Simulation summary

A Pt dopant on an Ir site (Pt_Ir) (site 1 of 2) in Ir2Si (Pnma) (1 in 16) was studied in PBEsol, where its density of electronic states g(E) within roughly 0.4 eV on either side of the Fermi level equals 0.494 states/eV per atom.
The (110) surface of CaPdBi (F-43m) (11.8 Å film) was studied in HSE06, where its calculated energy band gap equals 0.0 eV.
Within r2SCAN+rVV10, a (101)-oriented surface of Ru2Ti3 (P4/mmm) (11.9 Å film) is found to have a density of electronic states g(E) within roughly 0.2 eV on either side of the Fermi level of 0.699 states/eV per atom.
A neutral missing Pb atom (v_Pb) (site 1 of 2) in Pb2NiPtO6 (R3) (40-atom cell) was studied in HSE06 (remark: not the ground state), where its density of electronic states g(E) within roughly 0.4 eV on either side of the Fermi level equals 0.174 states/eV per atom, its spin polarization near the Fermi level equals -13.14 %, its total spin moment per cell equals 7.401 μ_B and its largest single-site spin moment (m_max) equals 1.734 μ_B.
A (001)-oriented surface of MgBaO2 (Pnma) (12.0 Å film) was studied in HISS+SOC, where its E_vac − E_CBM equals 1.4 eV.
A Ba dopant on a K site (Ba_K) in TlKTe5 (Cm) (1 in 4) was studied in HSE06, where its calculated highest occupied to lowest unoccupied eigenvalue gap equals 0.000 eV.
Within LDA, a neutral As vacancy (next to 3 Al and 1 In) in InAl5As6 (C2) (48-atom cell, from the pure elements) (remark: doubtful: it includes the strain energy of another functional's geometry) is found to have a defect formation enthalpy ΔHf of 3.6 eV.
Within r2SCAN, neutral interstitial N (N_i) in Al7InN8 (Cm) (32-atom cell) is found to have a displacement d_max of the most displaced host atom of 0.849 Å.
A neutral missing Cl atom (Va_Cl) in VCl3 (P-31m) (24-atom cell) was studied in r2SCAN, where its total spin moment per cell equals 13 μ_B and its largest single-site spin moment (m_max) equals 2.001 μ_B.
Within HSE12s, a neutral Au vacancy (10-fold site) in CaPd2Au10 (P-1) (26-atom cell) is found to have a density of electronic states g(E) within roughly 0.4 eV on either side of the Fermi level of 0.285 states/eV per atom.
Within vdW-DF3-opt2, Hg2Cd3Te5 (Imm2) is found to have a calculated energy band gap of 0.0 eV.
Within PBEsol, Bi substituting for Y in YZrHCl (R3m) (1 in 7) is found to have a substitution energy of -1.1 eV.
MoNb2Te6 (C2/m) was studied in GAM (remark: doubtful), where its density of electronic states g(E) within roughly 0.2 eV on either side of the Fermi level equals 0.350 states/eV per atom.
A vanadium dopant on a Ti site (next to 8 Rh and 4 Ti) in Rh2IrTi3 (P4/mmm) (1 in 12) was studied in PBEsol, where its density of electronic states g(E) within roughly 0.4 eV on either side of the Fermi level equals 1.054 states/eV per atom, its spin polarization near the Fermi level equals 3.83 % and its largest single-site spin moment (m_max) equals 0.997 μ_B.
Within r2SCAN, a neutral interstitial O atom (O_i) in Al8AgCuRh2 (P-1) (24-atom cell, from the pure elements) is found to have a defect formation enthalpy ΔHf of -3.0 eV.
The (001) surface of Rb2CdF4 (I4/mmm) (6.9 Å film) was studied in HSE06, where its E_vac − E_CBM equals 1.1 eV.